Computed values

## pristine rhodium (111) substrate, Cl atom (bonded to 3 Rh of the surface; one of 2 alike) of reacted Cl2 (split into 2 × Cl (on Rh)), adsorbed at an areal density of 1.01/nm²
r2SCAN+rVV10 results
remark: other products may be lower
length of the shortest bond from chlorine to surface rhodium: 2.42 Å
longest Cl–Rh bond length to the surface: 2.44 Å
Δz above the uppermost heavy atom of the adsorbate-free surface: 1.9 Å